Computed values

We ran HSE06-D3(BJ)//r²SCAN+rVV10 on the reaction O-H* + Hf(MeCp)2Me2 → O-Hf(MeCp)2Me* + CH4 (Hf(MeCp)2Me2 = dimethylbis(methylcyclopentadienyl)hafnium) on a-TiO2 (4.1 OH/nm²) (1.46 nm² supercell) (remark: not checked against measurements; one patch of a glass that a learned potential made) and found that its reaction energy with the products still adsorbed, referenced to the separated reactants is -3.42 eV, its reaction energy to the fully separated products, referenced to the separated reactants is -3.09 eV and its energy of desorption of the volatile product is 0.33 eV.